DFT results

When a (110)-oriented surface of K2MnH6 [Fm-3m, cubic] (11.4 Å film) is calculated with DFT-HSE06, the net spin moment is 0.3 μB per atom.
When a (001)-oriented surface of EuGa [C2/m, monoclinic] (15.7 Å film) is calculated with HISS, the net spin moment is 3.6 μB per atom.
We ran DFT-HSE06 on a (110) film of GdPdBi (about 12 Å thick, with La for the outermost Gd) and found that its net spin moment is 1.4 μB per atom.
When a (100)-oriented surface of VRu4Ge3 [I4/mmm, tetragonal] (8.4 Å film) is calculated with DFT-r2SCAN, the net spin moment is 0.0 μB per atom.